{"formula": "γ′-trinickel aluminide", "xc": "r2SCAN", "spin polarisation P of the electric current [%]": 4, "minimum directional plasma frequency [eV]": 4.49, "largest principal plasma frequency [eV]": 4.49, "ρλ product [10⁻¹⁶ Ω m²]": 11.6, "ρλ along the best axis [10⁻¹⁶ Ω m²]": 11.6, "ρλ figure of merit along the least favorable axis [10⁻¹⁶ Ω m²]": 11.6}
{"formula": "L12 CuNi3", "xc": "r2SCAN", "spin polarisation P of the electric current [%]": 32, "minimum directional plasma frequency [eV]": 6.58, "largest principal plasma frequency [eV]": 6.58, "ρλ product [10⁻¹⁶ Ω m²]": 6.2, "ρλ along the best axis [10⁻¹⁶ Ω m²]": 6.2, "ρλ figure of merit along the least favorable axis [10⁻¹⁶ Ω m²]": 6.2}